Compound & Symmetry & System & Functional & High-frequency dielectric constant with the band gap corrected to the HSE06 value & Total (electronic + ionic) dielectric constant with the gap shifted to that of HSE06 \\
\hline
ordered Ga$_{0.5}$Al$_{0.5}$P & #122 & carriers: holes & PBEsol, with the gap widened to HSE06's & 8.2 & 10.4 \\